Crystal & Space group & System & Method & Remark & IP [eV] \\
\hline
MgZnF4 & Cmmm & (100) surface, 6.5 Å film & optB88-vdW & - & 9.6 \\
carbon (C) & - & Si$_\text{C}$ in a sheet, 1.85% Si & HSE & doubtful: the k-mesh, or the interpolation on it, may be too coarse & 4.5 \\